With optB88-vdW, we obtain for HfAuCuIn (F-43m) an average DOS within approximately ±0.2 eV of the Fermi level of 0.331 states/eV per atom and an average Fermi velocity of 7.183 10⁵ m/s.
Calculations on MnFeAl2 (I-4m2) with MACE-MPA-0 (machine-learned potential) yield a minimum optical phonon frequency ω_min at the Γ point (imaginary modes negative) of 152.1 cm^-1.
With DFT-PBEsol, we obtain for LuBiO4 (P21/c) (remark: doubtful) an average high-frequency dielectric constant of 7.296 and a n_avg (long-wavelength limit, mean over directions) of 2.701.
Calculations on neutral O at an interstitial site (O_{i}) in TiMo2NbS8 (Imm2) (periodic cell with 24 atoms) with DFT (LDA) yield an average DOS within approximately ±0.4 eV of the Fermi level of 0.251 states/eV per atom, a cell spin magnetic moment of 0.001 Bohr magnetons and a largest local spin magnetic moment μ_spin of 0.001 Bohr magnetons.